Simulation summary

Si(001) 2x1 (rest of the surface covered with H), reaction Si2Cl6(g) → Si2Cl5* + Cl* (dissociative adsorption) at the two atoms of one dimer (bare Si and bare Si), slab area 2.36 nm² per cell by RPBE//r2SCAN+rVV10 (remark: r2SCAN+rVV10 missed its lab check on barriers) → E_act (adsorbed reactants → TS) 0.62 eV, ETS relative to the separated reactants 1.13 eV, backward energy barrier 2.50 eV, overall reaction barrier, taken as the largest uphill energy difference from any earlier to any later state 1.13 eV
dried amorphous SiO2, with strained, exposed Si and 1.4 free OH per nm², reaction PCl3 → PCl2* + Cl* (opening one of the surface's Si-O bonds), 1.45 nm² cell by r2SCAN+rVV10 (remark: this method missed its lab check on barriers; one patch of a glass that a learned potential made; the slab has a lower form) → surface reaction barrier starting from the adsorbed state 0.43 eV, TS energy relative to separated reactants -0.16 eV
(0001) surface of β-Si3N4 terminated by NH2 (6.0 nm⁻²) and NH (6.0 nm⁻²), etch step (*N)2(*NH)Si(SH) + HF(g) → (*N)2(*NH)SiF + H2S(g) (HF replacing SH), supercell cross-section 1.50 nm² by RPBE//r2SCAN+rVV10 (remark: r2SCAN+rVV10 missed its lab check on barriers) → E_act (adsorbed reactants → TS) 1.96 eV, barrier height relative to the separated reactants 1.73 eV, reverse barrier from the adsorbed products 2.83 eV
otherwise H-saturated 4H-SiC(0001), reaction H(g) + F* → HF(g) (abstraction by a radical) at a surface Si atom, adjacent Si-H group, surface supercell of 0.98 nm² by r2SCAN+rVV10 (remark: this method missed its lab check on barriers) → barrier height referenced to the adsorbed state 1.46 eV, transition state energy with respect to the isolated reactants 1.40 eV, reverse barrier from the adsorbed products 0.85 eV, energetic span δE, max(Ej − Ei) with state j after state i, desorption included 1.46 eV
pristine Mo(110) surface, reaction WF5* → WF4* + F* (further dissociation; following WF6 → WF5* + F*; the grafted W is bonded to four Mo of the surface), periodic surface cell, 1.12 nm² by RPBE//r2SCAN+rVV10 (remark: not checked against measurements) → activation energy 0.22 eV, activation energy for the back reaction 0.83 eV
otherwise bare Si(111) (2×2) adatom surface, reaction H* + H* → H2(g) (recombinative desorption) at an adatom and the nearest rest atom (Ge-H and Ge-H), periodic surface cell, 1.54 nm² by rev-vdW-DF2//r2SCAN+rVV10 (remark: r2SCAN+rVV10 missed its lab check on barriers; its electronic state is in doubt) → activation energy 1.77 eV, reverse barrier from the adsorbed products 0.74 eV
bare TiN(100), reaction C4H12NSi* + H2 → C4H13NSi + H* at a full inhibitor layer of bis(dimethylamino)dimethylsilane (bound by SiMe2(NMe2)2 → SiC4H12N* + C2H6N*; 1.1 per nm²), 1.78 nm² cell by r2SCAN+rVV10 (remark: this method missed its lab check on layers' densities and losses; its electronic state is in doubt; other bonds change too) → surface reaction barrier starting from the adsorbed state 2.37 eV, TS energy relative to separated reactants 2.30 eV, reaction energy from the separated reactants to the adsorbed products 0.83 eV, reaction energy for desorption of the gaseous product 1.26 eV
OH-terminated amorphous Al2O3 (7.2 OH nm⁻²), reaction C3H9Si* + H2 → C3H10Si + H* at a full inhibitor layer of hexamethyldisilazane (bound by SiMe3(NHSiMe3) + H* → SiC3H9* + SiC3H11N; 2.7 per nm²), simulation cell cross-section 1.11 nm² by ωB97M-V//r2SCAN+rVV10 (remark: r2SCAN+rVV10 missed its lab check on layers' densities and losses; one patch of a glass that a learned potential made; the slab has a lower form) → surface reaction barrier starting from the adsorbed state 2.29 eV, TS energy relative to separated reactants 2.21 eV, reaction energy from the separated reactants to the adsorbed products 1.06 eV, reaction energy including product desorption, relative to the separated reactants 1.49 eV, reaction energy for desorption of the gaseous product 0.43 eV